r2SCAN linear response, Monte Carlo gives Fe₂Co₄AlGe [P4/mmm] (transition: Curie) a Curie point from linear-response theory of 1534 K.

r2SCAN linear response, Monte Carlo gives ThFe4Ni8 [I4/mmm] (transition: Curie) a Curie point from linear-response theory of 1284 K.

r2SCAN linear response, Monte Carlo gives MnAs [P6₃/mmc] (transition: Curie) a Curie point from linear-response theory of 621 K. In the lab, MnAs (NiAs type, P63/mmc) shows a Curie temperature of 45 °C (first-order transition).